First-principles data

At the GLLB-SC level, C3Ge2Sn in Cm shows a hole mass (harmonic mean over directions) of 0.336 m_e.
According to MACE-MPA-0 (machine-learned potential), PbSrZr2O6 in I-42m has a volume of 15 Å³ per atom.
According to MACE-MPA-0 (machine-learned potential), cuprous aluminate in P4mm has a lowest optical phonon at the zone centre (negative if imaginary) of -262.3 cm⁻¹.
At the PET-OMat-S (machine-learned potential) level, ordered AlSb0.5As0.5 in P3m1 (with the lattice vectors of Ga2SbAs) shows a lowest optical phonon at the zone centre (negative if imaginary) of 59.43 cm⁻¹.
At the PBE level, AsMnPTi in P3m1 shows a net magnetic moment of 0.7 μB per atom.
At the PBE level, ordered BaZr0.5Ti0.5O3 in P4/mmm (remark: doubtful: it includes the strain energy of another functional's geometry) shows a formation energy of -3.2 eV per atom.
According to PBEsol, ordered Mg0.125Zn0.875Te in Pm has a hole mass (harmonic mean over directions) of 0.236 m_e.
According to PBE+U, Ca2FeIn2O6 in C2/m has a volume of 14 Å³ per atom.
At the RPBE level, Ca2LiGe in F-43m shows a density of states within about 0.2 eV of the Fermi level of 0.642 states/eV per atom.
At the WC level, Fe2P-type GePd2 ((10-10) biaxial strain, ε∥ = +4.5%, ε⊥ = 0) shows a density of states within about 0.2 eV of the Fermi level of 0.263 states/eV per atom.
At the PBEsol level, thallium gallium telluride in I4/mcm (uniaxial strain ∥ [001]: -4.5%, transverse dimensions constant) shows a lowest optical phonon at the zone centre (negative if imaginary) of 27.99 cm⁻¹.
At the r2SCAN level, AlInO3 in R-3c (with the lattice vectors of YAlO3) (remark: without LO-TO splitting) shows a highest zone-center phonon frequency of 703 cm⁻¹.
According to MACE-MPA-0 (machine-learned potential), Cd6Se5Te in R3 (uniaxial strain ε = +2% along [0001]) has an energy relative to the unstrained cell of 2.047 meV/atom and a uniaxial stress, positive in tension of 1.061 GPa.
At the PBEsol level, antiperovskite Sc3AlC in Pm-3m (remark: without LO-TO splitting) shows a highest zone-center phonon frequency of 461 cm⁻¹.
At the PBEsol level, In3N8Sc4Y in Pm ((001) biaxial strain, ε∥ = +2%, ε⊥ = 0) shows a mean distance to the nearest neighbour of 2.283 Å, a shortest distance from In to its first shell of neighbours of 2.308 Å and a longest distance from In to its first shell of neighbours of 2.458 Å.
At the SevenNet-l3i5 (machine-learned potential) level, Mn3Ni3Sn2 in Amm2 (+2.4% biaxial strain in the (001) plane) shows an energy relative to the unstrained cell of 8.243 meV/atom and a mean in-plane stress, positive in tension of 3.974 GPa.